Computed values

Q: What does DFT-PBEsol give for a (1 0 0) slab of lanthanum cobalt antimonide LaCoSb2 (P4/nmm) (d_slab = 8.7 Å)?
A: The work function is 3.67 eV.

Task: estimate the WC result for a (1 0 0) slab of Rh-Al compound RhAl8 (I4/mmm) (d_slab = 4.2 Å).
Answer: work function 4.01 eV

Q: What does DFT-r2SCAN give for the (100) surface of Nb2IrSi2 (P4/mbm) (12.2 Å film) (remark: doubtful)?
A: The work function is 4.26 eV.

Q: What does OFR2 give for a slab model of the (001) surface of Au-Cu compound Au2Cu (thickness ≈ 11 Å, Zn substituted for the outermost Au)?
A: The work function is 3.73 eV.